First-principles data

Within PBEsol, rhombohedral CrNb$_{3}$N$_{4}$ (space group R$\bar{3}$m, rhombohedral) (remark: doubtful) is found to have a N(E) within ~0.2 eV of E$_{F}$ of 0.490 states/eV per atom and a highest spin moment of any atom of 2.118 μB.
cubic PbHf$_{3}$ (space group Pm$\bar{3}$n, cubic) was studied in SCAN, where its N(E) within ~0.2 eV of E$_{F}$ equals 1.168 states/eV per atom.
Measurements on CoPd3 (phase not stated) find an ordered moment of 1.92 μB (for Co, neutron diffraction). hexagonal CoPd$_{3}$ (space group P6$_{3}$/mmc, hexagonal) was studied in LDA, where its N(E) within ~0.2 eV of E$_{F}$ equals 1.433 states/eV per atom, its spin polarization P close to the Fermi level equals -72.20 % and its highest spin moment of any atom equals 2.104 μB.
CsCl-type CoSi (uniaxial [001] strain of -1.6%) was studied in PBEsol, where its N(E) within ~0.2 eV of E$_{F}$ equals 0.854 states/eV per atom, its ⟨v$_{F}$⟩ equals 2.549 10⁵ m/s, its spin polarization P close to the Fermi level equals -48.93 %, its highest spin moment of any atom equals 0.457 μB, its strain-induced change in total energy equals -0.629 meV atom⁻¹ and its applied uniaxial stress (σ > 0 for tension) equals -0.281 GPa.
Ru5InAl4 (space group P4/mmm) was studied in MS0, where its N(E) within ~0.2 eV of E$_{F}$ equals 0.837 states/eV per atom.
MnP-type PdSi (uniaxial [010] strain of +2.25%) was studied in LDA, where its N(E) within ~0.2 eV of E$_{F}$ equals 0.234 states/eV per atom.
Within WC, Pt2Ge3 (space group P63/mmc) is found to have a N(E) within ~0.2 eV of E$_{F}$ of 0.377 states/eV per atom.
BaRhIrSn2 (space group I-4m2) (+2.4% biaxial strain in the (100) plane, other dimensions held) was studied in mBEEF, where its N(E) within ~0.2 eV of E$_{F}$ equals 0.407 states/eV per atom.
FeCo7 (space group Pmmm) was studied in PBEsol+SOC, where its N(E) within ~0.2 eV of E$_{F}$ equals 1.068 states/eV per atom, its highest spin moment of any atom equals 2.549 μB and its magnitude of the largest atomic orbital magnetic moment equals 0.080 μB.
When unstrained Fe (fcc, Fm-3m) is measured, the ordered moment is 0.7 μB (for Fe, metastable fcc phase). cubic Fe (space group Fm$\bar{3}$m, cubic) (shear strain of +1.2% between the [001] and [110] directions) was studied in PBEsol, where its N(E) within ~0.2 eV of E$_{F}$ equals 1.590 states/eV per atom, its ⟨v$_{F}$⟩ equals 3.837 10⁵ m/s, its spin polarization P close to the Fermi level equals -8.73 %, its highest spin moment of any atom equals 0.480 μB, its strain-induced change in total energy equals 1.548 meV atom⁻¹ and its shear stress equals 3.234 GPa.
AgCu5Sn2 (space group Pmm2) was studied in PBEsol, where its N(E) within ~0.2 eV of E$_{F}$ equals 0.253 states/eV per atom.
orthorhombic Sn$_{2}$Zn$_{2}$Sr$_{3}$ (space group Immm, orthorhombic) (ε$_{biax}$ = -3% in the (001) plane) was studied in BEEF-vdW, where its N(E) within ~0.2 eV of E$_{F}$ equals 0.678 states/eV per atom, its strain-induced change in total energy equals 12.54 meV atom⁻¹ and its average in-plane stress (σ$_{xx}$ + σ$_{yy}$)/2 (tensile > 0) equals -1.947 GPa.
Within HSE06, orthorhombic Ni$_{2}$Co$_{4}$WMo (space group Cmmm, orthorhombic) is found to have a N(E) within ~0.2 eV of E$_{F}$ of 0.525 states/eV per atom.
Within r2SCAN, orthorhombic NiPdPtFe$_{5}$ (space group Amm2, orthorhombic) (ε$_{biax}$ = -0.5% in the (001) plane) is found to have a N(E) within ~0.2 eV of E$_{F}$ of 0.696 states/eV per atom, a spin polarization P close to the Fermi level of -62.54 % and a highest spin moment of any atom of 2.989 μB.
Within HSE06, tetragonal PdIrFe$_{4}$Si$_{2}$ (space group P$\bar{4}$m2, tetragonal) is found to have a N(E) within ~0.2 eV of E$_{F}$ of 0.202 states/eV per atom, a spin polarization P close to the Fermi level of 47.06 % and a highest spin moment of any atom of 3.232 μB.
Within r2SCAN, Pt2CuAl (space group P2/m) (-1% uniaxial strain along [001]) is found to have a N(E) within ~0.2 eV of E$_{F}$ of 0.466 states/eV per atom, a ⟨v$_{F}$⟩ of 5.291 10⁵ m/s, a strain-induced change in total energy of 0.638 meV atom⁻¹ and an applied uniaxial stress (σ > 0 for tension) of -1.109 GPa.
Within PBEsol, cubic InS (space group Fm$\bar{3}$m, cubic) (1.5 GPa) is found to have a N(E) within ~0.2 eV of E$_{F}$ of 0.473 states/eV per atom and a ⟨v$_{F}$⟩ of 8.158 10⁵ m/s.
Ta2Co2SiGe (space group Pm) (on the lattice of Ta2Pt2SiGe) was studied in MS1, where its N(E) within ~0.2 eV of E$_{F}$ equals 0.781 states/eV per atom.
Within r2SCAN, cubic LaTiO$_{3}$ (space group Pm$\bar{3}$m, cubic) is found to have a N(E) within ~0.2 eV of E$_{F}$ of 0.414 states/eV per atom.
Within rMGGAC, Pb3GeO (space group Pm-3m) (remark: doubtful) is found to have a N(E) within ~0.2 eV of E$_{F}$ of 0.230 states/eV per atom.
trigonal NiCo$_{2}$RuGe$_{2}$ (space group P3m1, trigonal) was studied in r2SCAN, where its N(E) within ~0.2 eV of E$_{F}$ equals 0.752 states/eV per atom, its spin polarization P close to the Fermi level equals -21.72 % and its highest spin moment of any atom equals 1.251 μB.
Within PBEsol, MoCoNiSi6 (space group Imm2) is found to have a N(E) within ~0.2 eV of E$_{F}$ of 0.285 states/eV per atom.
Within PBEsol, orthorhombic Pd$_{3}$Pt$_{3}$Lu$_{2}$ (space group Pmmm, orthorhombic) is found to have a N(E) within ~0.2 eV of E$_{F}$ of 0.775 states/eV per atom.
Within HSE03, tetragonal Au$_{2}$Mg$_{2}$Ba (space group I4/mmm, tetragonal) is found to have a N(E) within ~0.2 eV of E$_{F}$ of 0.405 states/eV per atom.
monoclinic Sn$_{3}$In$_{3}$Ir$_{4}$ (space group P2/m, monoclinic) was studied in HSE06, where its N(E) within ~0.2 eV of E$_{F}$ equals 0.265 states/eV per atom, its G$_{H}$ equals 59.51 GPa, its aggregate Young's modulus Y (VRH) equals 158.6 GPa, its ν$_{VRH}$ equals 0.333, its isotropic aggregate V$_{P}$ equals 4.332 km s⁻¹ and its S-wave velocity of the polycrystalline material equals 2.168 km s⁻¹.
Sc4FeZnAlGa (space group R3m) was studied in MVS, where its N(E) within ~0.2 eV of E$_{F}$ equals 0.459 states/eV per atom.
tetragonal Fe$_{2}$WV$_{3}$ (space group P4/mmm, tetragonal) was studied in r2SCAN (remark: doubtful), where its N(E) within ~0.2 eV of E$_{F}$ equals 0.736 states/eV per atom, its spin polarization P close to the Fermi level equals 24.75 % and its highest spin moment of any atom equals 2.101 μB.
AuCu3-type Pd$_{3}$Lu was studied in LDA+SOC, where its N(E) within ~0.2 eV of E$_{F}$ equals 0.657 states/eV per atom and its ⟨v$_{F}$⟩ equals 3.760 10⁵ m/s.
Within PBEsol, Cs2KVI6 (space group Fm-3m) (remark: doubtful: the average over energy may be far from the value at the Fermi level itself, and can even change the other way) is found to have a N(E) within ~0.2 eV of E$_{F}$ of 0.742 states/eV per atom.
Within mBEEF, tetragonal CuAg$_{2}$Ta (space group P4/mmm, tetragonal) is found to have a N(E) within ~0.2 eV of E$_{F}$ of 0.531 states/eV per atom and a ⟨v$_{F}$⟩ of 5.548 10⁵ m/s.
orthorhombic Al$_{2}$Ti (space group Pmmn, orthorhombic) (biaxially strained by +1.5% in the (001) plane, cell otherwise fixed) was studied in PBEsol, where its N(E) within ~0.2 eV of E$_{F}$ equals 0.711 states/eV per atom, its strain-induced change in total energy equals 4.503 meV atom⁻¹ and its average in-plane stress (σ$_{xx}$ + σ$_{yy}$)/2 (tensile > 0) equals 3.166 GPa.
Within SOGGA, orthorhombic Co$_{2}$TaY$_{2}$ (space group Immm, orthorhombic) (ε$_{biax}$ = -3% in the (001) plane) is found to have a N(E) within ~0.2 eV of E$_{F}$ of 0.929 states/eV per atom, a strain-induced change in total energy of 26.36 meV atom⁻¹ and an average in-plane stress (σ$_{xx}$ + σ$_{yy}$)/2 (tensile > 0) of -7.906 GPa.